| Crystal | System | Functional | Remark | Quadrupole coupling eQVzz/h of ⁹¹Zr [MHz] |
|---|---|---|---|---|
| monoclinic ZrO₂ | C-N pair (CO–NO), charge +2, spin 1/2, on the O site with 3 Zr at a mean 2.09 Å and the O site with 3 Zr at a mean 2.09 Å, about C1 symmetry, nucleus: Zr with 6 O at 2.04 to 2.29 Å and 1 C at 2.41 Å, 2.41 Å from the atom with the most spin | DD-PBE0 on HSE06 geometries | not checked against measurements | -32.3 |